Task: estimate the r²SCAN result for an O atom (bonded to 4 Ga; 2.67 Å from the defect) at an O vacancy holding one H (charge +1; as H on metal; the missing O was bonded to 1 In, 2 Ga and 1 Zn; nearest metals Ga at 2.0 Å, Zn at 2.1 Å, In at 2.3 Å, Ga at 2.4 Å and Ga at 3.4 Å) in amorphous In-Ga-Zn-O (In:Ga:Zn = 2:3:1) (remark: not checked against measurements; a learned potential made the glass; includes a lasting rearrangement of the glass; without the cell's charged background, about 0.2 eV higher per unit of positive charge; with the core hole its sign may differ).
Answer: initial-state O 1s core-level shift (CLS) from the mean O binding energy in the defect-free film 0.38 eV and initial-state O 1s core-level binding energy shift relative to the same atom in the defect-free structure 0.22 eV

Q: What does r²SCAN give for an O atom (bonded to 4 Zn; 3.10 Å from the defect) at an O vacancy holding two H (charge +2; as one H on metal and a hydroxyl; the missing O was bonded to 4 Zn; nearest metals Zn at 1.9 Å, Zn at 1.9 Å, Zn at 2.3 Å, Zn at 2.9 Å and Zn at 3.1 Å) in amorphous Ga-Zn oxide (Ga:Zn = 1:5) (remark: not checked against measurements; a learned potential made the glass; without the cell's charged background, about 0.2 eV higher per unit of positive charge; with the core hole its sign may differ)?
A: The initial-state O 1s core-level shift (CLS) from the mean O binding energy in the defect-free film is -0.06 eV and the initial-state O 1s core-level binding energy shift relative to the same atom in the defect-free structure is 0.04 eV.

Q: What does r²SCAN give for an O atom (bonded to 2 Ga and 1 Zn; 3.99 Å from the defect) at an O vacancy with one H 2.6 Å away (charge -1; as H on metal; the missing O was bonded to 1 In and 2 Ga; the metals nearest to the vacant site are Ga at 1.4 Å, In at 1.9 Å, Ga at 2.1 Å, Zn at 3.1 Å and Ga at 3.4 Å) in amorphous In-Ga-Zn-O (In:Ga:Zn = 1:4:1) (remark: not checked against measurements; a learned potential made the glass; metals trap two of the electrons, and in HSE06 such forms are almost never as stable as charge +1; without the cell's charged background, about 0.2 eV higher per unit of positive charge; with the core hole its sign may differ)?
A: The initial-state O 1s core-level shift (CLS) from the mean O binding energy in the defect-free film is -0.03 eV and the initial-state O 1s core-level binding energy shift relative to the same atom in the defect-free structure is -0.07 eV.

Q: What does r²SCAN give for an O atom (bonded to 4 Zn; 3.86 Å from the defect) at interstitial H (charge -1; as a hydroxyl; nearest metals Ga at 2.4 Å, Ga at 2.6 Å, Zn at 2.6 Å, Zn at 2.8 Å and Zn at 3.0 Å) in amorphous gallium-zinc oxide (1:2 Ga:Zn) (remark: not checked against measurements; a learned potential made the glass; metals trap two of the electrons, and in HSE06 such forms are almost never as stable as charge +1; without the cell's charged background, about 0.2 eV higher per unit of positive charge; with the core hole its sign may differ)?
A: The initial-state O 1s core-level shift (CLS) from the mean O binding energy in the defect-free film is 0.14 eV and the initial-state O 1s core-level binding energy shift relative to the same atom in the defect-free structure is 0.07 eV.

Q: What does r²SCAN give for an O atom (bonded to 1 In, 1 Ga and 1 Zn; 2.63 Å from the defect) at an O vacancy holding one H (charge -1; as H on metal; the missing O was bonded to 1 Ga and 3 Zn; nearest metals Zn at 1.5 Å, Ga at 1.7 Å, Zn at 2.0 Å, Zn at 2.3 Å and Ga at 3.5 Å) in amorphous In-Ga-Zn-O (In:Ga:Zn = 1:3:6) (remark: not checked against measurements; a learned potential made the glass; metals trap two of the electrons, and in HSE06 such forms are almost never as stable as charge +1; without the cell's charged background, about 0.2 eV higher per unit of positive charge; with the core hole its sign may differ)?
A: The initial-state O 1s core-level shift (CLS) from the mean O binding energy in the defect-free film is -0.35 eV and the initial-state O 1s core-level binding energy shift relative to the same atom in the defect-free structure is -0.11 eV.

Q: What does r²SCAN give for an O atom (bonded to 2 In and 2 Zn; 3.46 Å from the defect) at an O vacancy holding one H (charge +1; as H on metal; the missing O was bonded to 2 In and 1 Zn; nearest metals Zn at 1.8 Å, In at 2.0 Å, In at 2.3 Å, In at 3.2 Å and Zn at 3.5 Å) in amorphous indium-zinc oxide (1:2 In:Zn) (remark: not checked against measurements; a learned potential made the glass; without the cell's charged background, about 0.2 eV higher per unit of positive charge; with the core hole its sign may differ)?
A: The initial-state O 1s core-level shift (CLS) from the mean O binding energy in the defect-free film is 0.37 eV and the initial-state O 1s core-level binding energy shift relative to the same atom in the defect-free structure is 0.27 eV.

Task: estimate the r²SCAN result for an O atom (bonded to 2 Ga and 1 Zn; 3.21 Å from the defect) at an O vacancy (charge 0; the missing O was bonded to 3 Ga; nearest metals Ga at 1.3 Å, Ga at 1.4 Å, Ga at 3.0 Å, Ga at 3.2 Å and Ga at 3.5 Å) in amorphous gallium-zinc oxide (5:1 Ga:Zn) (remark: not checked against measurements; a learned potential made the glass; includes a lasting rearrangement of the glass; with the core hole its sign may differ).
Answer: initial-state O 1s core-level shift (CLS) from the mean O binding energy in the defect-free film -0.05 eV and initial-state O 1s core-level binding energy shift relative to the same atom in the defect-free structure 0.25 eV

Q: What does r²SCAN give for an O atom (bonded to 1 In and 2 Ga; 3.87 Å from the defect) at an O vacancy holding one H (charge -1; as H on metal; the missing O was bonded to 3 In and 1 Zn; nearest metals Zn at 2.1 Å, In at 2.3 Å, In at 2.5 Å, In at 2.5 Å and In at 2.8 Å) in low-density amorphous InGaZnO4 (5.53 g/cm³) (remark: not checked against measurements; a learned potential made the glass; it may ionize in a larger cell; metals trap two of the electrons, and in HSE06 such forms are almost never as stable as charge +1; without the cell's charged background, about 0.2 eV higher per unit of positive charge; with the core hole its sign may differ)?
A: The initial-state O 1s core-level shift (CLS) from the mean O binding energy in the defect-free film is 0.37 eV and the initial-state O 1s core-level binding energy shift relative to the same atom in the defect-free structure is -0.38 eV.

Q: What does r²SCAN give for an O atom (bonded to 3 In and 1 Ga; 3.63 Å from the defect) at interstitial H (charge -1; as a hydroxyl; nearest metals In at 2.5 Å, In at 2.6 Å, In at 2.7 Å, In at 2.7 Å and In at 3.0 Å) in amorphous In-Ga-Zn-O (In:Ga:Zn = 10:1:1) (remark: not checked against measurements; a learned potential made the glass; it may ionize in a larger cell; metals trap two of the electrons, and in HSE06 such forms are almost never as stable as charge +1; includes a lasting rearrangement of the glass; without the cell's charged background, about 0.2 eV higher per unit of positive charge; with the core hole its sign may differ)?
A: The initial-state O 1s core-level shift (CLS) from the mean O binding energy in the defect-free film is 0.19 eV and the initial-state O 1s core-level binding energy shift relative to the same atom in the defect-free structure is 0.10 eV.

Q: What does r²SCAN give for an O atom (bonded to 1 Ga and 2 Zn; 3.21 Å from the defect) at interstitial H (charge -1; as a hydroxyl; nearest metals Ga at 2.5 Å, Zn at 2.5 Å, Ga at 2.5 Å, Ga at 2.7 Å and Ga at 2.8 Å) in amorphous gallium-zinc oxide (2:1 Ga:Zn) (remark: not checked against measurements; a learned potential made the glass; metals trap two of the electrons; without the cell's charged background, about 0.2 eV higher per unit of positive charge; with the core hole its sign may differ)?
A: The initial-state O 1s core-level shift (CLS) from the mean O binding energy in the defect-free film is -0.83 eV and the initial-state O 1s core-level binding energy shift relative to the same atom in the defect-free structure is -0.08 eV.

Q: What does r²SCAN give for an O atom (bonded to 2 In and 1 Ga; to 3 In and 1 Ga without the defect; 3.04 Å from the defect) at an O vacancy holding one H (charge -1; as H on metal; the missing O was bonded to 2 In and 1 Ga; nearest metals Ga at 1.7 Å, In at 1.8 Å, In at 2.2 Å, Ga at 3.1 Å and Ga at 3.4 Å) in amorphous In-Ga-Zn oxide (In:Ga:Zn = 3:2:1) (remark: not checked against measurements; a learned potential made the glass; it may ionize in a larger cell; metals trap two of the electrons, and in HSE06 such forms are almost never as stable as charge +1; without the cell's charged background, about 0.2 eV higher per unit of positive charge; with the core hole its sign may differ)?
A: The initial-state O 1s core-level shift (CLS) from the mean O binding energy in the defect-free film is -0.49 eV and the initial-state O 1s core-level binding energy shift relative to the same atom in the defect-free structure is -0.62 eV.

Task: estimate the r²SCAN result for an O atom (bonded to 2 In, 1 Ga and 1 Zn; 3.93 Å from the defect) at an O vacancy holding one H (charge -1; as H on metal; the missing O was bonded to 1 In and 2 Zn; nearest metals Zn at 1.6 Å, Zn at 1.8 Å, In at 1.8 Å, Zn at 2.8 Å and In at 2.9 Å) in amorphous In-Ga-Zn-O (In:Ga:Zn = 1:1:4) (remark: not checked against measurements; a learned potential made the glass; metals trap two of the electrons, and in HSE06 such forms are almost never as stable as charge +1; without the cell's charged background, about 0.2 eV higher per unit of positive charge; with the core hole its sign may differ).
Answer: initial-state O 1s core-level shift (CLS) from the mean O binding energy in the defect-free film 0.01 eV and initial-state O 1s core-level binding energy shift relative to the same atom in the defect-free structure 0.00 eV

Q: What does r²SCAN give for an O atom (neighbours Ga at 1.85 Å (which has 4 O), In at 2.12 Å (5 O), In at 2.14 Å (7 O)) in amorphous indium-gallium oxide (3:1 In:Ga) (defect-free, melt-quenched sample 5) (remark: not checked against measurements; a learned potential made the glass)?
A: The initial-state O 1s core-level shift (CLS) from the mean O binding energy in the defect-free film is -0.10 eV.

Q: What does r²SCAN give for an O atom (bonded to 1 Ga and 3 Zn; 2.73 Å from the defect) at interstitial H (charge +1; as a hydroxyl; nearest metals Zn at 2.4 Å, Ga at 2.4 Å, In at 2.4 Å, Zn at 2.6 Å and In at 2.7 Å) in amorphous In-Ga-Zn oxide (In:Ga:Zn = 2:1:3) (remark: not checked against measurements; a learned potential made the glass; includes a lasting rearrangement of the glass; without the cell's charged background, about 0.2 eV higher per unit of positive charge; with the core hole its sign may differ)?
A: The initial-state O 1s core-level shift (CLS) from the mean O binding energy in the defect-free film is 0.12 eV and the initial-state O 1s core-level binding energy shift relative to the same atom in the defect-free structure is 0.11 eV.

Q: What does r²SCAN give for an O atom (bonded to 1 In and 2 Ga; 3.54 Å from the defect) at interstitial H (charge +1; as a hydroxyl; nearest metals Ga at 2.4 Å, Ga at 2.6 Å, Ga at 2.9 Å, Ga at 2.9 Å and In at 3.1 Å) in amorphous In-Ga oxide (In:Ga = 1:5) (remark: not checked against measurements; a learned potential made the glass; includes a lasting rearrangement of the glass; without the cell's charged background, about 0.2 eV higher per unit of positive charge; with the core hole its sign may differ)?
A: The initial-state O 1s core-level shift (CLS) from the mean O binding energy in the defect-free film is -0.20 eV and the initial-state O 1s core-level binding energy shift relative to the same atom in the defect-free structure is 0.17 eV.

Q: What does r²SCAN give for an O atom (bonded to 4 Zn; 2.97 Å from the defect) at an O vacancy holding one H (charge +1; as H on metal; the missing O was bonded to 4 Zn; nearest metals Zn at 1.9 Å, Zn at 2.0 Å, Zn at 2.1 Å, Zn at 3.1 Å and Zn at 3.1 Å) in amorphous indium-zinc oxide (1:5 In:Zn) (remark: not checked against measurements; a learned potential made the glass; without the cell's charged background, about 0.2 eV higher per unit of positive charge; with the core hole its sign may differ)?
A: The initial-state O 1s core-level shift (CLS) from the mean O binding energy in the defect-free film is 0.12 eV and the initial-state O 1s core-level binding energy shift relative to the same atom in the defect-free structure is -0.05 eV.

Task: estimate the r²SCAN result for an O atom (of a hydroxyl; neighbours Zn at 2.00 Å (which has 5 O), Zn at 2.03 Å (4 O), Zn at 2.04 Å (3 O); H at 0.996 Å; 1.0 Å from the defect) at interstitial H (charge -1; as a hydroxyl; nearest metals Zn at 2.2 Å, Ga at 2.5 Å, Zn at 2.5 Å, Zn at 2.7 Å and Ga at 3.0 Å) in amorphous gallium-zinc oxide (1:1 Ga:Zn) (remark: not checked against measurements; a learned potential made the glass; metals trap two of the electrons; without the cell's charged background, about 0.2 eV higher per unit of positive charge; with the core hole its sign may differ).
Answer: initial-state O 1s core-level shift (CLS) from the mean O binding energy in the defect-free film -0.35 eV and initial-state O 1s core-level binding energy shift relative to the same atom in the defect-free structure 0.11 eV

Q: What does r²SCAN give for an O atom (bonded to 2 In and 2 Zn; 3.71 Å from the defect) at an O vacancy with one H 3.3 Å away (charge -1; as H on metal; the missing O was bonded to 3 In and 1 Zn; the metals nearest to the vacant site are In at 1.8 Å, In at 1.9 Å, In at 2.0 Å, In at 3.4 Å and In at 3.5 Å) in amorphous indium-zinc oxide (2:1 In:Zn) (remark: not checked against measurements; a learned potential made the glass; metals trap two of the electrons, and in HSE06 such forms are almost never as stable as charge +1; without the cell's charged background, about 0.2 eV higher per unit of positive charge; with the core hole its sign may differ)?
A: The initial-state O 1s core-level shift (CLS) from the mean O binding energy in the defect-free film is -0.10 eV and the initial-state O 1s core-level binding energy shift relative to the same atom in the defect-free structure is 0.05 eV.

Task: estimate the r²SCAN result for an O atom (bonded to 2 In and 1 Ga; 2.82 Å from the defect) at an O vacancy holding one H (charge +1; as H on metal; the missing O was bonded to 2 In, 1 Ga and 1 Zn; nearest metals In at 2.0 Å, Zn at 2.1 Å, In at 2.4 Å, Ga at 3.0 Å and Ga at 3.3 Å) in amorphous In-Ga-Zn-O (In:Ga:Zn = 1:3:2) (remark: not checked against measurements; a learned potential made the glass; without the cell's charged background, about 0.2 eV higher per unit of positive charge; with the core hole its sign may differ).
Answer: initial-state O 1s core-level shift (CLS) from the mean O binding energy in the defect-free film 0.17 eV and initial-state O 1s core-level binding energy shift relative to the same atom in the defect-free structure 0.15 eV

Task: estimate the r²SCAN result for an O atom (bonded to 4 In; 2.75 Å from the defect) at an O vacancy holding two H (charge 0; as two H on metals; the missing O was bonded to 3 In and 1 Zn; nearest metals In at 2.2 Å, Zn at 2.2 Å, In at 2.3 Å, In at 2.5 Å and Ga at 3.2 Å) in amorphous In-Ga-Zn-O (In:Ga:Zn = 4:1:1) (remark: not checked against measurements; a learned potential made the glass; with the core hole its sign may differ).
Answer: initial-state O 1s core-level shift (CLS) from the mean O binding energy in the defect-free film -0.07 eV and initial-state O 1s core-level binding energy shift relative to the same atom in the defect-free structure 0.10 eV

Task: estimate the r²SCAN result for an O atom (bonded to 3 Ga; 3.12 Å from the defect) (the lower in shift of 2 such) at an O vacancy (charge +2; the missing O was bonded to 3 Ga; nearest metals Ga at 1.7 Å, Ga at 2.0 Å, Ga at 2.8 Å, Ga at 3.3 Å and Ga at 3.3 Å) in amorphous form of Ga2O3 (remark: not checked against measurements; a learned potential made the glass; includes a lasting rearrangement of the glass; without the cell's charged background, about 0.2 eV higher per unit of positive charge; with the core hole its sign may differ).
Answer: initial-state O 1s core-level shift (CLS) from the mean O binding energy in the defect-free film -0.10 eV and initial-state O 1s core-level binding energy shift relative to the same atom in the defect-free structure -0.18 eV

Task: estimate the r²SCAN result for an O atom (bonded to 1 In and 2 Zn; 2.71 Å from the defect) at interstitial H (charge -1; as a hydroxyl; nearest metals Ga at 2.5 Å, In at 2.7 Å, In at 3.0 Å, Ga at 3.1 Å and Zn at 3.1 Å) in amorphous In-Ga-Zn-O (In:Ga:Zn = 1:2:1) (remark: not checked against measurements; a learned potential made the glass; it may ionize in a larger cell; metals trap two of the electrons, and in HSE06 such forms are almost never as stable as charge +1; without the cell's charged background, about 0.2 eV higher per unit of positive charge; with the core hole its sign may differ).
Answer: initial-state O 1s core-level shift (CLS) from the mean O binding energy in the defect-free film -0.40 eV and initial-state O 1s core-level binding energy shift relative to the same atom in the defect-free structure -0.13 eV

Task: estimate the r²SCAN result for an O atom (bonded to 4 In; 3.64 Å from the defect) at an O vacancy holding one H (charge +1; as H on metal; the missing O was bonded to 4 In; nearest metals In at 2.1 Å, In at 2.3 Å, In at 2.3 Å, In at 2.5 Å and In at 3.1 Å) in amorphous In-Ga-Zn-O (In:Ga:Zn = 3:1:1) (remark: not checked against measurements; a learned potential made the glass; without the cell's charged background, about 0.2 eV higher per unit of positive charge; with the core hole its sign may differ).
Answer: initial-state O 1s core-level shift (CLS) from the mean O binding energy in the defect-free film 0.15 eV and initial-state O 1s core-level binding energy shift relative to the same atom in the defect-free structure -0.13 eV

Q: What does r²SCAN give for an O atom (bonded to 2 In and 1 Zn; 3.48 Å from the defect) at interstitial H (charge +1; as a hydroxyl; nearest metals Zn at 2.4 Å, In at 2.7 Å, In at 2.7 Å, In at 2.8 Å and Zn at 2.9 Å) in amorphous In-Ga-Zn-O (In:Ga:Zn = 2:1:2) (remark: not checked against measurements; a learned potential made the glass; without the cell's charged background, about 0.2 eV higher per unit of positive charge; with the core hole its sign may differ)?
A: The initial-state O 1s core-level shift (CLS) from the mean O binding energy in the defect-free film is -0.77 eV and the initial-state O 1s core-level binding energy shift relative to the same atom in the defect-free structure is -0.18 eV.